Simulation summary

gas-phase reaction Cu(dmap)2 → Cu(CH3N(CH3)CH2CHO)(dmap) + CH3, dmap: 1-dimethylamino-2-propoxide by rev-vdW-DF2//PBE0-D3(BJ) (remark: not checked against measurements; a species has a lower, rearranged form) -> reaction enthalpy at 298 K 262.8 kJ/mol
ligand-exchange pathway from AlCl₃ + Zn(C₂H₅)₂ to Al(C₂H₅)Cl₂ + Zn(C₂H₅)Cl in the gas phase by ωB97M-V//ωB97X-D3(BJ) (remark: not checked against measurements) -> reaction enthalpy at 298 K -26.6 kJ/mol, Gibbs energy of reaction at 100 °C and 1 bar -30.0 kJ/mol, Gibbs energy of reaction at 200 °C and 1 bar -30.8 kJ/mol, Gibbs energy of reaction at 300 °C and 1 bar -31.6 kJ/mol, Gibbs energy of reaction at 400 °C and 1 bar -32.3 kJ/mol
gas-phase reaction AlH(CH3)F → Al(CH3)F + H by r2SCAN+rVV10//PBE0-D3(BJ) (remark: not checked against measurements) -> reaction enthalpy at 298 K 337.3 kJ/mol
gas-phase reaction RhH(PF3)4 → RhH(PF3)3 + PF3 by PBE0-D3(BJ) (remark: not checked against measurements) -> reaction enthalpy at 298 K 134.6 kJ/mol, reaction entropy at 298 K and 1 bar 205 J/(mol K)
gas-phase reaction GaMe2(NHMe) → GaHMe2 + HN=CH2 by CCSD(T)//PBE0-D3(BJ) (remark: not checked against measurements) -> reaction enthalpy at 298 K 157.0 kJ/mol
the gas-phase oxidative addition RhCl(PF3)2 + SiH4 → RhH(SiH3)Cl(PF3)2 by r2SCAN-D4//ωB97X-D3(BJ) (remark: the same calculation in ωB97M-V missed its lab check on transition metals' reaction enthalpies) -> reaction enthalpy at 298 K -88.0 kJ/mol
gas-phase reaction YH3 + NH3 → YH2(NH2) + H2 by CCSD(T)//PBE0-D3(BJ) (remark: not checked against measurements) -> reaction enthalpy at 298 K -115.5 kJ/mol
gas-phase reaction ZnCl(OiPr) → ZnCl(OH) + propene by r2SCAN-D4//PBE0-D3(BJ) (remark: not checked against measurements) -> reaction enthalpy at 298 K 64.0 kJ/mol
gas-phase reaction RhCp(cod) + H2 → RhH(cod) + CpH, cod: 1,5-cyclooctadiene by CCSD(T)//PBE0-D3(BJ) (remark: not checked against measurements) -> reaction enthalpy at 298 K 223.6 kJ/mol
gas-phase reaction Ru(acac)3 → Ru(acac)2(CH3) + CH3C(O)CHCO, acac: acetylacetonate by ωB97M(2)//PBE0-D3(BJ) (remark: not checked against measurements) -> reaction enthalpy at 298 K 244.5 kJ/mol
gas-phase reaction TaCl4(NHEt) → TaCl4(NH2) + C2H4 by ωB97M(2)//PBE0-D3(BJ) (remark: not checked against measurements) -> reaction enthalpy at 298 K 78.7 kJ/mol
gas-phase protolysis Ir(acac)(cod) + HI → Ir(cod)I + Hacac, Hacac: acetylacetone (enol), acac: acetylacetonate, cod: 1,5-cyclooctadiene by PW6B95-D3(BJ)//ωB97X-D3(BJ) (remark: the same calculation in ωB97M-V missed its lab check on transition metals' reaction enthalpies) -> reaction enthalpy at 298 K 33.7 kJ/mol
gas-phase reaction CoCp(CO)2 → CoCp(CO) + CO by r2SCAN-D4//PBE0-D3(BJ) (remark: the same calculation in ωB97M-V missed its lab check) -> reaction enthalpy at 298 K 191.5 kJ/mol
gas-phase reaction As(iPr)3 → AsH(iPr)2 + propene by PBE0-D3(BJ) (remark: not checked against measurements) -> reaction enthalpy at 298 K 97.4 kJ/mol, reaction entropy at 298 K and 1 bar 187 J/(mol K)
ligand-exchange pathway from MoO₂Br₂ + Al(CH₃)₃ to MoO₂(CH₃)Br + Al(CH₃)₂Br in the gas phase by PW6B95-D3(BJ)//ωB97X-D3(BJ) (remark: not checked against measurements) -> reaction enthalpy at 298 K -43.5 kJ/mol
the gas-phase reaction Al(CH3CH(CH2)CH3)2F → Al(CH3CH(CH2)CH3)2 + F by PBE0-D3(BJ) (remark: not checked against measurements) -> reaction enthalpy at 298 K 642.6 kJ/mol, reaction entropy at 298 K and 1 bar 143 J/(mol K)